With HSE06 (partly with r²SCAN force constants) + T-matrix and Boltzmann transport, we obtain for V on Zn's site in wurtzite ZnO [P63mc] (charge +3, no free-carrier scattering, 1e20 defects/cm³, 300 K, relaxation-time approximation) (remark: the same calculation in r2SCAN missed its lab check on dopants that give free carriers; the defect's scattering is probably a little low) a phonon frequency (below which 50% of the heat is carried) of 1.5 THz and a phonon mean free path (below which 50% of the heat is carried) of 220 nm.
With PBE0-D3(BJ)//ωB97X-D3(BJ), we obtain for dissociative electron capture by gaseous TaOF to give TaO + F⁻ (remark: not checked against measurements) a thermochemical threshold energy at 0 K of 2.72 eV.
With r²SCAN+rVV10, we obtain for o-HfO2 (Pca2₁, polar) with 4.69% of O sites vacant and uncompensated (polar–spacer layer exchange pathway, uniform ferroelectric switching in a Hf32O61 supercell at zero stress) a mean travel of the anions relative to the cations of 0.579 Å and an effective charge of an anion over its travel of -2.04 e.
Calculations on gaseous SbO2⁻ (singlet, anion of: antimony dioxide) with ωB97X-D3(BJ) yield a zero-point energy of 0.119 eV.
Calculations on a Zn atom (bonded to 5 O; 2.59 Å from the defect) at interstitial H (charge +1; as a hydroxyl; nearest metals Ga at 2.4 Å, Zn at 2.6 Å, Zn at 2.8 Å, Ga at 2.8 Å and In at 3.0 Å) in amorphous multicomponent oxide with In, Ga and Zn cations in a mole ratio of 1:1:2 with r²SCAN (remark: not checked against measurements; a learned potential made the glass; without the cell's charged background, about 0.2 eV higher per unit of positive charge; with the core hole its sign may differ) yield an initial-state Zn 1s binding-energy shift (relative to its element's mean in the defect-free film) of 0.07 eV and an initial-state Zn 1s binding-energy shift (relative to the same atom without the defect) of 0.30 eV.
Calculations on wurtzite Al0.75Sc0.25N containing 8.33 at.% lanthanum relative to total cations ((0001) thin film under -2% biaxial strain, one quasirandom Al32Sc12La4N48 supercell) with GGA-PBEsol (remark: not checked against measurements) yield a longitudinal sound speed along c at open circuit of 8.33 km/s.
With r²SCAN+rVV10, we obtain for the reaction GaMe3 → GaMe2* + Me* (dissociative adsorption) on bare a-InGaZnO4 (simulation box cross-sectional area: 1.16 nm2) (remark: one patch of a glass that a learned potential made) a highest occupied level of the slab (before the step, relative to vacuum) of -7.24 eV, a lowest unoccupied level of the slab (before the step, relative to vacuum) of -5.32 eV and a change in the cell's outward dipole (with the products adsorbed, from the surface before the step) of 0.27 e Å.
With RPBE//r²SCAN+rVV10, we obtain for the etch step *RhF2 + *F → RhF3(g) (the Rh is an adatom, and takes F from the terrace) on Rh(111) with 1.0 F per nm² on its terrace (0.99 nm² cell) (remark: not checked against measurements; a higher saddle may lie on the way; its electronic state is in doubt; r2SCAN+rVV10's magnetism here may be an artefact) an activation barrier of 0.41 eV and a reverse barrier (from the adsorbed products) of 0.00 eV.
With ωB97M-V/C-PCM//B3LYP-D4, we obtain for the aqueous cleavage of the Si-O bond of Si(CH2NH2)(OH)2-OSiH3 (a cluster model of a low-k film or a silane's monolayer) by HF with H3O⁺ (explicit solvation by 3 extra waters, 1 molar etchant in preassociated form, associative channel) (remark: this method missed its lab check; in ωB97M-V/SMD it lies below a neighboring minimum, so is no barrier from that side) a Gibbs energy of the second transition state relative to the separated reactants (H transfer, 25 °C) of -87.1 kJ/mol.
Calculations on a surface Ru atom (bonded to O and 9 Ru, and to C of the adsorbate; 1.1 Å below the adsorbate-free surface's top heavy atom; one of 2 alike) beside reacted RuCpEt(CO)2 (split into C7H5O2Ru (on Ru) and C2H5 (on Ru)) on (0001) face of ruthenium with 25% of its hcp hollows filled by oxygen in a 2×2 superstructure (surface coverage 0.99 nm⁻²) with r²SCAN+rVV10 (remark: other products may be lower) yield a bond length Ru-O of 2.04 Å, a shortest bond length Ru-Ru of 2.54 Å, a longest bond length Ru-Ru of 2.88 Å and a bond length Ru-C (to the adsorbate) of 2.16 Å.
With PBE0-D3(BJ)//ωB97X-D3(BJ), we obtain for the gas-phase dissociative electron attachment e⁻ + GeMe3(SiCl3) → GeMe3⁻ + SiCl3 (remark: not checked against measurements) a thermochemical threshold energy at 0 K of 2.18 eV.
With HSE06-D3//r²SCAN+rVV10, we obtain for SiH3(NMe2) adsorbed on hydroxylated bixbyite In2O3(111), with 3.4 bridging OH per nm² (adsorbed without dissociation, 0.56/nm²) (remark: not checked against measurements; a bond of the surface opens) an adsorption energy (negative if bound) of -1.63 eV.
With r²SCAN, we obtain for an Al interstitial defect (Al_i) in zinc-blende BAs (defect charge of +1) (remark: rough, as its electronic state depends on the k-points) an on-site force constant of Al (softest direction) of 14.5 eV/Å², an on-site force constant of Al (intermediate direction) of 14.5 eV/Å² and an on-site force constant of Al (stiffest direction) of 16.0 eV/Å².
Calculations on a Si atom (in Cl2HSi; bonded to H and 2 Cl, and to Ti of the surface) of reacted SiHCl3 (split into Cl2HSi (on Ti) and Cl (on Ti)) on clean TiN(100) (surface coverage 0.86 nm⁻²) with r²SCAN ΔSCF on r²SCAN+rVV10 geometries (remark: its lab check passed, but had no case like this; other products may be lower) yield a core-level Si 2p3/2 binding energy (from the Fermi level, calibrated to one measured line) of 101.20 eV.
Calculations on N on a lattice site paired with a monovacancy (NSi–VSi) in diamond cubic Si (M_tot = 1 μ_B at q = 0, M_tot = 0 μ_B at q = -1) with HISS + one-dimensional multiphonon theory with HSE06 coupling (remark: the spin is unsure; such values missed their lab check badly, and real capture can be far faster) yield a direct multiphonon capture cross-section at 300 K (electron capture at charge 0) of 1.1e-13 cm².
Calculations on Ge-doped polar orthorhombic ZrO2 (Pca2₁) with Ge on 6.25% of cation sites (Zr30Ge2O64 SQS (one configuration), (001) film strained biaxially by -2%, collective polarization reversal, anions crossing the cation planes, Pbcm-mediated) with r²SCAN+rVV10 yield a mean travel of the anions relative to the cations of 0.763 Å and an effective charge of an anion over its travel of -1.99 e.
Calculations on polar orthorhombic (Pca21) HfO2 with Mg on 3.12% of the cation sites and compensating vacancies on 1.56% of the O sites ((001) film at -1% biaxial strain, one quasi-random Hf31MgO63 cell) with r²SCAN+rVV10 yield a mean Born effective charge of Mg of 2.26 e, a mean Born effective charge of Hf of 5.17 e and a mean Born effective charge of O of -2.58 e.
Calculations on Mo(110) with an adlayer of P atoms (slab area 1.12 × 10⁻¹⁴ cm² per cell) with rev-vdW-DF2 yield a work function (8.0 per nm²) of 5.62 eV, a mean Bader charge per adsorbate (8.0 per nm²) of -0.48 e, a work function (10.7 per nm²) of 5.48 eV, a mean Bader charge per adsorbate (10.7 per nm²) of -0.40 e, a work function (12.5 per nm²) of 5.36 eV and a mean Bader charge per adsorbate (12.5 per nm²) of -0.36 e.
With HSE06 on r²SCAN geometries, we obtain for an O atom (bonded to 3 Ga at 1.83 to 1.93 Å) (the higher in coupling of 2 such) in Ga2O3 with an amorphous structure (defect-free quenched configuration #2) (remark: such values missed their lab check; a learned potential made the glass) a quadrupole coupling C_Q of ¹⁷O of 6.64 MHz.
Calculations on the reaction NH2* + H* → NH3(g) (recombinative desorption) at two neighbouring top atoms (Al-NH2 and Al-H) on otherwise H-covered AlN(0001) (H on three top atoms in four, 1.00 nm² cell) with RPBE//r²SCAN+rVV10 (remark: not checked against measurements; the surface rearranged as it relaxed) yield a reaction energy (to the separated products) of 3.31 eV.
Calculations on the gas-phase reaction HfCpCl3 + HOSiH2OSiH2OH → Hf(OSiH2OSiH2OH)Cl3 + CpH (second reactant: a molecular model of a pair of neighbouring silanols; surface modeled: silica) with transition-state theory with Eckart tunneling on ωB97M-V//ωB97X-D3(BJ) (remark: not checked against measurements; a proton relay through the neighboring OH wasn't searched, and can be far lower; another of the model's groups binds in the highest saddle, which may lie too low) yield a log10 of the rate constant in cm³ molecule⁻¹ s⁻¹ (100 °C, high-pressure limit) of -19.3, a log10 of the rate constant in cm³ molecule⁻¹ s⁻¹ (200 °C, high-pressure limit) of -19.0, a log10 of the rate constant in cm³ molecule⁻¹ s⁻¹ (300 °C, high-pressure limit) of -18.7 and a log10 of the rate constant in cm³ molecule⁻¹ s⁻¹ (400 °C, high-pressure limit) of -18.4.
Calculations on the reaction SiH3(g) + H* → SiH4(g) (abstraction by a radical) at a surface Si atom at a step's edge on step-and-terrace 4H-SiC(000-1) surface, H-covered, with a step height of one bilayer (slab model with a 2.62 nm² lateral cell) with rev-vdW-DF2//r²SCAN+rVV10 (remark: r2SCAN+rVV10 missed its lab check on barriers; a barrierless path may exist) yield an activation barrier (from the adsorbed state) of 0.09 eV, a transition-state energy (relative to the separated reactants) of -0.16 eV, a reverse barrier (from the adsorbed products) of 0.19 eV and an overall barrier (largest rise from any state to a later one, desorption included) of 0.21 eV.
With HSE, we obtain for defect complex V_In + 2 H near the heterointerface of an amorphous HfO2 film on amorphous In3GaZn2O8 (at a depth of 3.2 Å in amorphous In3GaZn2O8 from interface 1) (remark: one site in one model) a net spin moment (charge state +2) of 1 μB and a largest Hirshfeld spin of one atom, on O (charge state +2) of 0.55 μB.
Calculations on the gas-phase reaction TaCl2(OH)3 → TaCl2(OH)2 + OH with PBE0-D3(BJ) (remark: not checked against measurements) yield a bond dissociation enthalpy at 298 K of 440.5 kJ/mol and a reaction entropy at 298 K and 1 bar of 154 J/(mol K).